Compound; System; Functional; Remark; ΔE, separated reactants → adsorbed products [eV]
amorphous Al2O3 with 7.2×10¹⁴ OH/cm²; "reaction O-H* + Mo(PhEt)2 → O-Mo(PhEt)(PhEt·H)* (Mo(PhEt)2 = bis(ethylbenzene)molybdenum) at a full inhibitor layer of acetic acid (bound by AcOH + OH* → C2H3O2* + H2O; 5.4 per nm²), less one molecule per cell,, 1.11 nm² of surface per supercell"; HSE06-D3(BJ)//r2SCAN+rVV10; "not checked against measurements; a surface atom is drawn up, over an unknown barrier; one patch of a glass that a learned potential made; the reference layer relaxed to a lower form; the slab has a lower form"; 1.67